Computed values

transition-state theory on r2SCAN+rVV10 gives the reaction Hf(MeCp)2Me2 → Hf(MeCp)2Me* + Me* (Hf(MeCp)2Me2 = dimethylbis(methylcyclopentadienyl)hafnium) at a full inhibitor layer of aniline (bound by aniline → C6H6N* + ½ H2; 5.4 per nm²) on bare Cu(111) (1.48 nm² cell, gas at 10 Pa) (remark: not checked against measurements; a higher saddle may lie on the way; a surface atom is drawn up, over an unknown barrier; from a constrained structure, not a true saddle; the product can fall back, so it assumes a further step that takes 1 s; with estimated vibrations) a log10 of the net rate per site in s⁻¹, ignoring competing reactions (150 °C) of -40.0, a log10 of the net rate per site in s⁻¹, ignoring competing reactions (250 °C) of -35.0 and a log10 of the net rate per site in s⁻¹, ignoring competing reactions (350 °C) of -31.7.